Calculations on the reaction Ru(acac)2(CO)2(g) + 3 N2H4(g) → Ru(s) + 6 HCN(g) + 6 CO(g) + 10 H2(g) (acac: acetylacetonate) with rev-vdW-DF2 (remark: this method missed its lab check, putting depositions too far uphill) yield a reaction energy without zero-point or thermal corrections of 15.67 eV, a reaction Gibbs energy at 200 °C with all gaseous species at partial pressures of 1 bar of 0.49 eV, a reaction Gibbs energy at 300 °C with all gaseous species at partial pressures of 1 bar of -2.05 eV and a reaction Gibbs energy at 400 °C with all gaseous species at partial pressures of 1 bar of -4.61 eV.
Calculations on the reaction 2 Ni(acac)2(g) + SiCl4(g) + 4 H2(g) → Ni2Si(s) + 4 CH3C(O)CHCCH2(g) + 4 HCl(g) + 4 H2O(g) (acac: acetylacetonate) with optB88-vdW//rev-vdW-DF2 (remark: this method missed its lab check, putting depositions too far uphill) yield a reaction energy without zero-point or thermal corrections of 8.69 eV, a reaction Gibbs energy at 200 °C with all gaseous species at partial pressures of 1 bar of 3.71 eV, a reaction Gibbs energy at 300 °C with all gaseous species at partial pressures of 1 bar of 2.70 eV and a reaction Gibbs energy at 400 °C with all gaseous species at partial pressures of 1 bar of 1.70 eV.
Calculations on the reaction TaF5(g) + 4/3 (CH3)2NNH2(g) → TaN(s) + 5/3 HCN(g) + CH4(g) + 5 HF(g) with optB88-vdW//rev-vdW-DF2 (remark: this method missed its lab check, putting depositions too far uphill) yield a reaction energy without zero-point or thermal corrections of 4.49 eV, a reaction Gibbs energy at 200 °C with all gaseous species at partial pressures of 1 bar of 0.60 eV, a reaction Gibbs energy at 300 °C with all gaseous species at partial pressures of 1 bar of -0.12 eV and a reaction Gibbs energy at 400 °C with all gaseous species at partial pressures of 1 bar of -0.85 eV.
Calculations on the reaction MoCl5(g) + 13/2 SiH2I2(g) → MoSi2(s) + 5/4 SiCl4(g) + 13/4 SiI4(g) + 13/2 H2(g) with r²SCAN+rVV10//rev-vdW-DF2 (remark: this method missed its lab check, putting depositions too far uphill) yield a reaction energy without zero-point or thermal corrections of -5.05 eV, a reaction Gibbs energy at 200 °C with all gaseous species at partial pressures of 1 bar of -6.17 eV, a reaction Gibbs energy at 300 °C with all gaseous species at partial pressures of 1 bar of -6.37 eV and a reaction Gibbs energy at 400 °C with all gaseous species at partial pressures of 1 bar of -6.57 eV.